DFT results

## CsAgPtF6 [P312], on the lattice of RbAgPtF6
r²SCAN results
remark: doubtful
CBM effective mass: 3.27 m0

## Cs2LiRhF6 [Fm-3m]
r²SCAN results
CBM effective mass: 2.85 m0

## Li₄HF₃ [Pm3̄m]
rSCAN results
CBM effective mass: 1.22 m0

## Mg₃Cd₂HgSe₆ [P3m1]
TASK results
CBM effective mass: 0.22 m0